Compound & Case & Functional & Remark & Result \\
\hline
self-trapped holes (a peroxide at charge +2) in amorphous InGaZnO4 of low density (5.53 g/cm³) & mean over sites at the top of the valence band & HISS & a learned potential made the glass; not checked against measurements, and a related check on crystals missed & (2+/0) level's depth below the conduction band minimum 2.26 eV; (2+/0) level relative to the valence band maximum 1.16 eV \\
F_O defect in a-In-Ga-Zn-O with a cation ratio of In:Ga:Zn = 2:3:1 & at an O site originally bonded to Ga at 1.95 Å, Ga at 2.12 Å, In at 2.13 Å, In at 2.30 Å & HSE06 (relaxed in HSE06) & a learned potential made the glass; not checked against measurements; one site in one model & (1+/1-) level's depth below the conduction band minimum -0.39 eV \\
O_i defect in amorphous In-Ga oxide, cation ratio In:Ga = 1:1 & at a site where it rests at charge 0 as a peroxide ion, with O bonded to Ga at 1.91 Å, In at 2.34 Å, and O bonded to In at 2.13 Å, In at 2.28 Å & DD-PBE0 & a learned potential made the glass; not checked against measurements, and a related check on crystals missed; a single hole may be bound too weakly; one site in one model; includes a lasting rearrangement of the glass & (0/1-) level's depth below the conduction band minimum 1.35 eV; (1-/2-) level's depth below the conduction band minimum 1.88 eV; acceptor ionization energy (0/1-) 2.39 eV; (1-/2-) level relative to the valence band maximum 1.87 eV \\
V_O in amorphous In-Ga-O (In:Ga = 1:2 at. ratio) & mean over 6 sites with 2 In + 1 Ga around the O site & HSE06 hybrid DFT & a learned potential made the glass; not checked against measurements; the RPA puts such levels lower in energy; some of its traps are shallow in r2SCAN, and may ionise in a larger cell & (2+/0) level's depth below the conduction band minimum 0.41 eV; E$_{CBM}$ − ε(+2/0), with any energy-lowering hop made in each charge state 0.12 eV; +2/0 charge transition level below the conduction-band edge, without any site change between charge states 0.44 eV \\
interstitial O in amorphous Ga-Zn oxide (Ga:Zn = 1:2) & at a site where it rests at charge 0 as a peroxide ion, with O bonded to Ga at 1.95 Å, Zn at 2.07 Å, Zn at 2.25 Å, and O bonded to Zn at 2.07 Å, Zn at 2.09 Å & r2SCAN meta-GGA & a learned potential made the glass; not checked against measurements, and a related check on crystals missed; the RPA puts such levels lower in energy; one site in one model & (0/2-) level's depth below the conduction band minimum 1.23 eV \\
N on O's site in amorphous In-Zn oxide (In:Zn = 1:1) & at an O site originally bonded to Zn at 1.93 Å, Zn at 1.95 Å, In at 2.05 Å, Zn at 2.18 Å & r2SCAN meta-GGA & a learned potential made the glass; not checked against measurements, and a related check on crystals missed; a single hole may be bound too weakly; one site in one model & donor ionization energy (1+/0) 0.48 eV; (1+/0) level relative to the valence band maximum 0.41 eV \\
+2 charge state of the peroxide created when holes self-trap in amorphous In$_{2}$O$_{3}$ & on atoms within a few Å of an O site at the top of the valence band, originally bonded to In at 2.05 Å, In at 2.07 Å, In at 2.08 Å & HISS & a learned potential made the glass; not checked against measurements, and a related check on crystals missed; one site in one model; includes a lasting rearrangement of the glass & (2+/0) level's depth below the conduction band minimum 1.63 eV; (2+/0) level relative to the valence band maximum 1.37 eV \\